1. amorphous WO3 with 4.1 OH per nm² (a model of tungsten's native oxide), reaction Mo(C6H6)2 → Mo(C6H6)* + C6H6, 1.46 nm² cell, gas at 10 Pa: transition-state theory on rev-vdW-DF2//r2SCAN+rVV10 (remark: this method missed its lab check on sticking probabilities; a lower path may exist; a structure isn't fully relaxed; an electron probably moves on adsorption; an upper limit; from a constrained structure, not a true saddle; may be too low, as electrons probably enter the slab's coarsely sampled conduction band; one patch of a glass that a learned potential made; the adsorbed molecule is an ion; with estimated vibrations) log10(net TOF / s⁻¹) at 150 °C, without competing reactions -0.4, log10(net TOF / s⁻¹) at 250 °C, without competing reactions 0.4, log10(net TOF / s⁻¹) at 350 °C, without competing reactions 0.3, log10(net TOF / s⁻¹) at 450 °C, without competing reactions 0.3